Calculated properties

Crystal; System; Theory; Remark; O 1s XPS binding energy shift (initial-state approximation) referenced to the mean of all O sites in the defect-free film [eV]; O 1s binding energy shift without final-state effects, relative to the same atom in the absence of the defect [eV]
amorphous InGaZnO4 (a-InGaZnO4); "O atom (bonded to 1 In, 1 Ga and 1 Zn; 3.48 Å from the defect) at interstitial H (charge +1; as a hydroxyl; nearest metals Zn at 2.3 Å, In at 2.5 Å, In at 2.6 Å, Ga at 2.8 Å and Zn at 3.0 Å)"; DFT (r2SCAN); "not checked against measurements; a learned potential made the glass; without the cell's charged background, about 0.2 eV higher per unit of positive charge; with the core hole its sign may differ"; 0.03; 0.04